Simulation summary

Compound & Symmetry & System & Functional & Work function [eV] \\
\hline
Hf$_3$Te$_2$ & I4/mmm & 2D sheet, 2 layers & HSE06+D3(BJ) & 4.02 \\